We ran r2SCAN+rVV10 on rhombohedral ordered BiAsS₀.₅Te₂.₅ (No. 160) and found that its calculated band gap is 0.54 eV.
When trigonal Li₃YP₂ (No. 164) is calculated with r²SCAN, the calculated band gap is 0.57 eV.
In experiments on unstrained CuAlSe2 (chalcopyrite, I-42d), the band gap is 2.67 eV (298 K). When chalcopyrite CuAlSe₂ (No. 122) (-2% isotropic strain within the (100) plane) is calculated with ωB97X, the calculated band gap is 6.86 eV.
When monoclinic CsRbHfCl₂I₄ (No. 8) is calculated with B3LYP, the calculated band gap is 3.53 eV.